Crystal  Space group  Functional  Result
Nb2Co5Ni  Cmmm  GGA-PBEsol  net magnetic moment 0.41 μB per atom
CrTi2SiC4  P3m1  GGA-PBEsol  bulk modulus 186 GPa